First-principles data

We ran an optimally tuned hybrid (PBE-based) on MgZn$_3$Se$_4$ (space group I$\bar{4}$2m, no. 121) and found that its optimally tuned α$_{SR}$ is 36.3 % and its second central moment of the Wannier function used in the tuning procedure is 2.85 Å².
When 3R-AgAlO$_2$ is calculated with an optimally tuned hybrid (PBE-based), the optimally tuned α$_{SR}$ is 31.4 % and the second central moment of the Wannier function used in the tuning procedure is 1.01 Å².
We ran an optimally tuned hybrid (PBE-based) on RaSc(BO$_3$)F$_2$ (space group P$\bar{6}$2c, no. 190) and found that its optimally tuned α$_{SR}$ is 32.7 % and its second central moment of the Wannier function used in the tuning procedure is 1.12 Å².
We ran an optimally tuned hybrid (PBE-based) on MgBe2Se3 (space group Cc) and found that its optimally tuned α$_{SR}$ is 41.5 % and its second central moment of the Wannier function used in the tuning procedure is 2.15 Å².
When Ag$_2$InGaSe$_4$ (space group I$\bar{4}$, no. 82) is calculated with an optimally tuned hybrid (PBE-based), the optimally tuned α$_{SR}$ is 30.7 % and the second central moment of the Wannier function used in the tuning procedure is 2.45 Å².
We ran an optimally tuned hybrid (PBE-based) on InAlO3 (space group P63/mmc) and found that its optimally tuned α$_{SR}$ is 32.1 % and its second central moment of the Wannier function used in the tuning procedure is 0.97 Å².
We ran an optimally tuned hybrid (PBE-based) on chalcopyrite AgGaSe$_2$ (space group I$\bar{4}$2d, no. 122) and found that its optimally tuned α$_{SR}$ is 30.9 % and its second central moment of the Wannier function used in the tuning procedure is 2.47 Å².
We ran an optimally tuned hybrid (PBE-based) on NaGe2N3 (space group Cmc21) and found that its optimally tuned α$_{SR}$ is 23.8 % and its second central moment of the Wannier function used in the tuning procedure is 1.46 Å².
We ran an optimally tuned hybrid (PBE-based) on Sn(OH)Cl (space group P$\bar{1}$, no. 2) and found that its optimally tuned α$_{SR}$ is 37.1 % and its second central moment of the Wannier function used in the tuning procedure is 1.75 Å².
When SrSn$_3$S$_4$ (space group Pm, no. 6) is calculated with an optimally tuned hybrid (PBE-based), the optimally tuned α$_{SR}$ is 32.5 % and the second central moment of the Wannier function used in the tuning procedure is 2.20 Å².
We ran an optimally tuned hybrid (PBE-based) on ZrO$_2$ (space group Pca2$_1$, no. 29) and found that its optimally tuned α$_{SR}$ is 24.1 % and its second central moment of the Wannier function used in the tuning procedure is 1.11 Å².
We ran an optimally tuned hybrid (PBE-based) on C$_6$Te$_2$F$_{12}$ (space group P2$_1$/c, no. 14) and found that its optimally tuned α$_{SR}$ is 46.1 % and its second central moment of the Wannier function used in the tuning procedure is 2.83 Å².
When RaGe$_6$N$_8$ (space group Imm2, no. 44) is calculated with an optimally tuned hybrid (PBE-based), the optimally tuned α$_{SR}$ is 21.2 % and the second central moment of the Wannier function used in the tuning procedure is 1.53 Å².
We ran an optimally tuned hybrid (PBE-based) on RaAl(BO3)F2 (space group P-62c) and found that its optimally tuned α$_{SR}$ is 36.7 % and its second central moment of the Wannier function used in the tuning procedure is 1.13 Å².
When In$_4$AsP$_3$ (space group I$\bar{4}$2m, no. 121) is calculated with an optimally tuned hybrid (PBE-based), the optimally tuned α$_{SR}$ is 21.9 % and the second central moment of the Wannier function used in the tuning procedure is 3.80 Å².
We ran an optimally tuned hybrid (PBE-based) on AgAl3As2Te2 (space group P-4m2) and found that its optimally tuned α$_{SR}$ is 35.6 % and its second central moment of the Wannier function used in the tuning procedure is 3.03 Å².
When seligmannite PbCuAsS$_3$ is calculated with an optimally tuned hybrid (PBE-based), the optimally tuned α$_{SR}$ is 23.1 % and the second central moment of the Wannier function used in the tuning procedure is 4.09 Å².
When HfZrO$_4$ (space group P2$_1$/c, no. 14) is calculated with an optimally tuned hybrid (PBE-based), the optimally tuned α$_{SR}$ is 26.7 % and the second central moment of the Wannier function used in the tuning procedure is 1.14 Å².
We ran an optimally tuned hybrid (PBE-based) on Ba$_3$In$_2$P$_4$ (space group C2/c, no. 15) and found that its optimally tuned α$_{SR}$ is 19.3 % and its second central moment of the Wannier function used in the tuning procedure is 3.71 Å².
We ran an optimally tuned hybrid (PBE-based) on scheelite ZrGeO$_4$ and found that its optimally tuned α$_{SR}$ is 26.2 % and its second central moment of the Wannier function used in the tuning procedure is 1.04 Å².
When Ga$_2$Ge$_2$O$_7$ (space group P2$_1$/c, no. 14) is calculated with an optimally tuned hybrid (PBE-based), the optimally tuned α$_{SR}$ is 30.1 % and the second central moment of the Wannier function used in the tuning procedure is 0.91 Å².
We ran an optimally tuned hybrid (PBE-based) on BaZrN$_2$ (space group P4/nmm, no. 129) and found that its optimally tuned α$_{SR}$ is 14.8 % and its second central moment of the Wannier function used in the tuning procedure is 2.66 Å².
When delafossite CuScO2 (space group R-3m) is calculated with an optimally tuned hybrid (PBE-based), the optimally tuned α$_{SR}$ is 26.2 % and the second central moment of the Wannier function used in the tuning procedure is 1.15 Å².
We ran an optimally tuned hybrid (PBE-based) on SrYScTe$_4$ (space group P2/m, no. 10) and found that its optimally tuned α$_{SR}$ is 36.2 % and its second central moment of the Wannier function used in the tuning procedure is 3.18 Å².
We ran an optimally tuned hybrid (PBE-based) on Mg$_4$Te$_3$Se (space group Pmn2$_1$, no. 31) and found that its optimally tuned α$_{SR}$ is 43.4 % and its second central moment of the Wannier function used in the tuning procedure is 2.90 Å².
When stannite Ag$_2$ZnSnS$_4$ is calculated with an optimally tuned hybrid (PBE-based), the optimally tuned α$_{SR}$ is 26.7 % and the second central moment of the Wannier function used in the tuning procedure is 2.10 Å².
We ran an optimally tuned hybrid (PBE-based) on CuBC$_4$N$_4$ (space group P$\bar{4}$3m, no. 215) and found that its optimally tuned α$_{SR}$ is 24.9 % and its second central moment of the Wannier function used in the tuning procedure is 1.68 Å².
When α-ZrF$_4$ is calculated with an optimally tuned hybrid (PBE-based), the optimally tuned α$_{SR}$ is 41.9 % and the second central moment of the Wannier function used in the tuning procedure is 0.58 Å².
We ran an optimally tuned hybrid (PBE-based) on MgHg$_2$Cd$_2$Te$_5$ (space group I$\bar{4}$m2, no. 119) and found that its optimally tuned α$_{SR}$ is 30.4 % and its second central moment of the Wannier function used in the tuning procedure is 3.72 Å².
When Zr3SnO8 (space group P-43m) is calculated with an optimally tuned hybrid (PBE-based), the optimally tuned α$_{SR}$ is 23.0 % and the second central moment of the Wannier function used in the tuning procedure is 1.60 Å².
When Ag$_2$BeSiTe$_4$ (space group I$\bar{4}$, no. 82) is calculated with an optimally tuned hybrid (PBE-based), the optimally tuned α$_{SR}$ is 32.1 % and the second central moment of the Wannier function used in the tuning procedure is 3.19 Å².
We ran an optimally tuned hybrid (PBE-based) on KCu$_2$TaS$_4$ (space group Ama2, no. 40) and found that its optimally tuned α$_{SR}$ is 29.2 % and its second central moment of the Wannier function used in the tuning procedure is 2.19 Å².